Calculated properties

Formula  Symmetry  Case  Method  Remark  Maximum change in position of a host atom [Å]
aluminum arsenide (AlAs)  -  neutral interstitial As (Asᵢ), 54-atom cell  DFT (PBE)  -  1.300
rhombohedral AlGaO₃  R32  neutral H in an interstitial position (Hᵢ), 40-atom cell  DFT (PBEsol)  -  0.234
α-potassium hydrogen fluoride  -  neutral interstitial H (Hᵢ), 32-atom cell  DFT (PBEsol)  doubtful: the cell's symmetry or starting geometry may have kept it from a lower structure  0.557
orthorhombic Ta₃WMo₂  Amm2  neutral antisite Ta on the Mo sublattice (TaMo) (14-fold site), 36-atom cell  r2SCAN meta-GGA  -  0.038
SnGeSeTe  R3m  neutral H interstitial, 28-atom cell  DFT (PBEsol)  -  0.293
Mg  Fm-3m  neutral Mg interstitial, 27-atom cell  DFT (PBEsol)  -  0.395
tetragonal silver indium diselenide  -  neutral interstitial In (Inᵢ), 32-atom cell  r2SCAN meta-GGA  -  1.782
rhombohedral RhPt  R3̄m  neutral H in an interstitial position (Hᵢ), 32-atom cell  DFT (PBEsol)  -  0.062
trigonal HfSnS₄  P3̄m1  neutral Li in an interstitial position (Liᵢ), 24-atom cell  PBE+D3(BJ)  -  0.204
palladium (Pd)  -  neutral N in an interstitial position (Nᵢ), 27-atom cell  r2SCAN meta-GGA  -  0.054
monoclinic ordered Ge₀.₈Si₀.₂  C2/m  neutral interstitial Si (Siᵢ), 30-atom cell  DFT (PBE)  -  0.313
C15 MgCu₂  -  neutral O in an interstitial position (Oᵢ), 24-atom cell  DFT (PBE)  -  0.206
trigonal ordered W₀.₇₅Mo₀.₂₅STe  P3m1  neutral interstitial Mo (Moᵢ), 36-atom cell  rev-vdW-DF2  -  1.042
IrO2  P42/mnm  neutral B interstitial, 24-atom cell  DFT (PBEsol)  -  0.318
orthorhombic WTi₃Si₄  Pmm2  neutral N in an interstitial position (Nᵢ), under -0.5% of biaxial strain in the (001) plane ({10-10} on the underlying hexagonal axes), 32-atom cell  DFT (PBE)  -  0.216
Hf3TiO8  Fmm2  neutral Ti interstitial, 24-atom cell  DFT (PBE)  -  0.234
KAuF4  I4/mcm  neutral F interstitial, 24-atom cell  DFT (PBE)  -  0.558
tetragonal tungstic oxide (WO₃)  P4/nmm  neutral Cu in an interstitial position (Cuᵢ), 32-atom cell  DFT (PBEsol)  -  0.060
trigonal ordered Cd₀.₅Zn₀.₅Te  P3m1  neutral H in an interstitial position (Hᵢ), 36-atom cell  r2SCAN meta-GGA  -  0.533
orthorhombic CoNiAl₂  Pmma  neutral antisite Al on the Ni sublattice (AlNi), 32-atom cell  DFT (PBEsol)  -  0.145
rhombohedral Ti₈C₅  R3̄m  neutral interstitial Ti (Tiᵢ), 26-atom cell  DFT (PBEsol)  -  0.509
ReSTe  I-4m2  neutral H interstitial, 24-atom cell  r2SCAN meta-GGA  -  0.086
CaZrIn3Sn3  P4mm  neutral Sn interstitial, 32-atom cell  DFT (PBE)  -  1.401
orthorhombic Li₂Sr₂CTe  Pmn2₁  neutral interstitial Te (Teᵢ), 24-atom cell  DFT (PBEsol)  -  1.552
monoclinic GaAl₂BN₄  Pm  neutral vacant B site (VB), 32-atom cell  r²SCAN+rVV10  doubtful: a reported test of magnetic order or of stability may not show what is said of it  1.005
orthorhombic YSc₂InN₄  Pmm2  neutral interstitial In (Inᵢ), 32-atom cell  DFT (PBE)  -  1.452
orthorhombic lithium chromate (Li₂CrO₄)  Cmcm  neutral vacant O site (VO) (2-fold site), 28-atom cell  DFT (PBEsol)  -  1.321
2H-tungsten disulphide  P6₃/mmc  neutral O in an interstitial position (Oᵢ), 24-atom cell  rev-vdW-DF2  -  0.293
α-LiSiNO  -  neutral interstitial O (Oᵢ), 32-atom cell  DFT (PBE)  -  0.436
tetragonal iron monotelluride  P4/nmm  neutral interstitial Fe (Feᵢ), 32-atom cell  r²SCAN+rVV10  -  0.161
marcasite-type ruthenium diantimonide  -  neutral N in an interstitial position (Nᵢ), 24-atom cell  DFT (PBE)  -  0.276
tetragonal zinc(II) oxide (ZnO)  P4₂/mnm  neutral Cu in an interstitial position (Cuᵢ), 32-atom cell  r2SCAN meta-GGA  -  0.474